{"compound": "BaCoV3O10", "space_group": "No. 2", "method": "PBE+U", "lattice constant a [Å]": 6.232, "lattice constant b [Å]": 7.426, "lattice constant c [Å]": 9.504}
{"compound": "Sr2Fe2Ni5F18", "space_group": "P-1", "method": "PBE+U", "largest spin moment on one atom [μB]": 3.780}
{"compound": "Al4Se3S", "space_group": "P3m1", "method": "PET-OMAD-S+D3(BJ) (machine-learned potential)", "volume [Å³/atom]": 22.5}
{"compound": "NbCo2Mo", "space_group": "No. 99", "method": "PET-OMat-S (machine-learned potential)", "elastic constant C11 [GPa]": 231.0, "elastic constant C12 [GPa]": 232.4, "elastic constant C13 [GPa]": 155.3, "elastic constant C33 [GPa]": 282.6, "elastic constant C44 [GPa]": 74.80}